Simulation summary

Task: estimate the r2SCAN+rVV10 with HSE06 band edges result for Pd (111)/monolayer PtS2 (remark: this method failed a lab check: a barrier's change between two contacts, against spectra).
Answer: n-type SBH 1.26 eV and p-type SBH 1.39 eV

Q: What does r2SCAN+rVV10 with HSE06 band edges give for a film of cubic Xe (111) on enargite-type Cu3PSe4 (010)?
A: The VBO (Xe − Cu3PSe4) is -2.84 eV and the CBO (Xe − Cu3PSe4) is 3.06 eV.

Q: What does r2SCAN+rVV10 give for P4/ncc Sr3SiO5(100) on P-1 HfZrO4(101) [baddeleyite (-101)]?
A: The ideal work of separation is 2.00 J m⁻², the shortest nearest-neighbor distance across the interface is 2.06 angstrom and the interface dipole is -2.40 eV.

Task: estimate the r2SCAN+rVV10 result for Pmmn CuTe(001) on Cmcm Ca3VN3(010), fit 2 (remark: this method failed a lab check: work of separation).
Answer: ideal work of separation 0.662 J m⁻²

Task: estimate the r2SCAN+rVV10 result for 2L-Ga2Te5.
Answer: normal stiffness Kn 38.7 GPa/nm, shear stiffness Ks 16.7 GPa/nm and interlayer gap between outermost atomic planes 2.62 angstrom

Task: estimate the a dielectric-dependent hybrid with spin–orbit coupling result for K0.5Na0.5TaO3/BaSnO3 on PrScO3(001).
Answer: VBO (K0.5Na0.5TaO3 − BaSnO3) 0.358 eV, calculated energy gap of K0.5Na0.5TaO3 3.76 eV and calculated energy gap of BaSnO3 3.55 eV

Task: estimate the r2SCAN result for Cd3Ti on amorphous Al2O3 (remark: a learned potential made the glass; this method failed a lab check: effective work function on HfO₂).
Answer: effective metal work function 3.74 eV

Q: What does r2SCAN+rVV10 give for tetragonal AlInAs2 (100) [zincblende (110)] deposited on cubic SrF2 (110)?
A: The ideal work of separation is 1.09 J m⁻², the shortest nearest-neighbor distance across the interface is 1.79 angstrom and the interface dipole is 3.04 eV.

Q: What does r2SCAN+rVV10 give for rock-salt PaN (111) deposited on orthorhombic MgB7 (001) (remark: this method failed a lab check: work of separation)?
A: The ideal work of separation is 3.27 J m⁻².

Task: estimate the r2SCAN+rVV10 result for trigonal MgBe2N2 (10-11) deposited on hexagonal GaN (10-10).
Answer: ideal work of separation 1.68 J m⁻², shortest nearest-neighbor distance across the interface 1.58 angstrom and interface dipole -1.56 eV

Task: estimate the r2SCAN+rVV10 result for PtSeS on MgAl2Se4.
Answer: interlayer binding energy 12.9 meV/Å², vertical distance between the layers 3.38 angstrom and interface dipole 0.169 eV

Q: What does r2SCAN+rVV10 give for rhombohedral PdCoO2 (0001) deposited on hexagonal Sr (0001)?
A: The ideal work of separation is 4.76 J m⁻², the shortest nearest-neighbor distance across the interface is 2.21 angstrom and the work function difference (PdCoO2 minus Sr) is 5.06 eV.

Task: estimate the r2SCAN+rVV10 result for Pna21 ZnGeN2(100) on 6H SiC(0001)B.
Answer: shortest nearest-neighbor distance across the interface 1.56 angstrom

Q: What does r2SCAN+rVV10 give for tetragonal Ti2N (210) deposited on zircon-type TaBO4 (100)?
A: The shortest nearest-neighbor distance across the interface is 1.92 angstrom and the interface dipole is -0.453 eV.

Q: What does r2SCAN+rVV10 with HSE06 band edges give for Pnma TiSi(001) on Pmn21 Cu2CdSiS4(010) (remark: this method failed a lab check: a barrier's change between two metals on one substrate)?
A: The n-type SBH is 1.01 eV and the p-type SBH is 1.35 eV.

Task: estimate the r2SCAN+rVV10 result for wurtzite-stannite Cu2ZnSiS4 (010) deposited on monoclinic Ba2Bi2O5 (100).
Answer: ideal work of separation 0.604 J m⁻², shortest nearest-neighbor distance across the interface 1.95 angstrom and interface dipole 1.16 eV

Task: estimate the HSE06 with spin–orbit coupling result for In0.8125Ga0.1875As0.625P0.375/In0.4375Al0.5625P0.625Sb0.375 on GaAs0.125Sb0.875(001).
Answer: VBO (In0.8125Ga0.1875As0.625P0.375 − In0.4375Al0.5625P0.625Sb0.375) -0.0878 eV and calculated energy gap of In0.8125Ga0.1875As0.625P0.375 0.570 eV

Q: What does r2SCAN with HSE06 band edges give for a-SiO2 with a Pt3Sc metal gate (remark: a learned potential made the glass; doubtful)?
A: The p-type SBH is 4.78 eV.

Q: What does r2SCAN+rVV10 give for the Au (001)/corundum-structured Al2O3 (11−20) interface?
A: The interface distance d_int is 2.10 angstrom.

Q: What does r2SCAN+rVV10 with HSE06 band edges give for a film of double perovskite Ca3WO6 (10-1) on orthorhombic CaH2 (011)?
A: The VBO (Ca3WO6 − CaH2) is -1.67 eV and the CBO (Ca3WO6 − CaH2) is -1.18 eV.

Q: What does r2SCAN+rVV10 with HSE06 band edges give for Ru (0001)/monolayer MoTe2 (remark: this method failed a lab check: a barrier's change between two contacts, against spectra)?
A: The n-type SBH is 0.736 eV and the p-type SBH is 0.639 eV.

Q: What does r2SCAN+rVV10 give for cubic C (111) deposited on hexagonal ZnO (0001)A?
A: The shortest nearest-neighbor distance across the interface is 1.35 angstrom.

Q: What does r2SCAN+rVV10 with HSE06 band edges give for P6422 TaSi2(0001) on Fm-3m ZrO2(111) (remark: this method failed a lab check: a barrier's change between two metals on one substrate)?
A: The n-type SBH is 1.24 eV and the p-type SBH is 3.75 eV.

Q: What does r2SCAN+rVV10 with HSE06 band edges give for a hexagonal La (0001) contact on SiO2 (001) [P41212], coincidence cell 3 (remark: this method failed a lab check: a barrier's change between two metals on one substrate)?
A: The n-type SBH is 1.79 eV and the p-type SBH is 5.76 eV.

Q: What does r2SCAN+rVV10 give for hexagonal NbAu2 (11-20) deposited on cubic PbS (100) (remark: this method failed a lab check: work of separation)?
A: The ideal work of separation is 1.74 J m⁻².

Task: estimate the a dielectric-dependent hybrid with spin–orbit coupling result for the β-Ga2O3–β-(Al0.125Ga0.875)2O3 heterointerface, strained to β-(Al0.125Ga0.875)2O3 (001).
Answer: CBO (β-(Al0.125Ga0.875)2O3 − β-Ga2O3) 0.181 eV, calculated energy gap of β-Ga2O3 5.10 eV and calculated energy gap of β-(Al0.125Ga0.875)2O3 5.30 eV

Q: What does r2SCAN+rVV10 with HSE06 band edges give for a hexagonal YGa2 (0001) contact on hexagonal BN (0001) (remark: this method failed a lab check: a barrier's change between two metals on one substrate)?
A: The n-type SBH is 0.918 eV and the p-type SBH is 4.60 eV.

Q: What does r2SCAN+rVV10 give for Im-3m Li(110) on Cmcm Zr3AlN(010)?
A: The ideal work of separation is 2.16 J m⁻², the shortest nearest-neighbor distance across the interface is 2.61 angstrom and the work function difference (Li minus Zr3AlN) is -0.815 eV.

Q: What does r2SCAN+rVV10 with HSE06 band edges give for a film of trigonal Pr2O2Se (01-11) on monoclinic BiVO4 (11-1) (remark: 4f levels left out)?
A: The VBO (Pr2O2Se − BiVO4) is 1.83 eV and the CBO (Pr2O2Se − BiVO4) is 1.69 eV.

Task: estimate the HSE06 with r2SCAN's spin-orbit shift result for a MgPSe3/WSe2 heterobilayer.
Answer: calculated energy gap of WSe2 1.72 eV and calculated energy gap of MgPSe3 3.04 eV

Task: estimate the r2SCAN+rVV10 result for tetragonal Nb3B2 (100) deposited on cubic TiN (100).
Answer: ideal work of separation 2.54 J m⁻², shortest nearest-neighbor distance across the interface 2.19 angstrom and work function difference (Nb3B2 minus TiN) 0.696 eV

Task: estimate the r2SCAN+rVV10 with HSE06 band edges result for a film of rhombohedral GeSb2Te4 (0001) on tetragonal HfO2 (101).
Answer: VBO (GeSb2Te4 − HfO2) 3.67 eV and CBO (GeSb2Te4 − HfO2) -2.40 eV